Calculated properties

When HfTaB2 (hafnium tantalum boride) [P4/mmm, no. 123] is calculated with GGA-PBEsol, the DOS within ~0.2 eV of EF is 0.312 states/eV per atom, the Fermi velocity averaged over the Fermi surface is 7.767 10⁵ m/s, the shear modulus (VRH average) is 137.4 GPa, the Young's modulus (Voigt–Reuss–Hill average) is 342.1 GPa, the C11 is 391.7 GPa and the C12 is 199.1 GPa.
We ran r²SCAN on Cl2PtSb2Zr [P2/m, no. 10] (remark: doubtful) and found that its DOS within ~0.2 eV of EF is 0.241 states/eV per atom.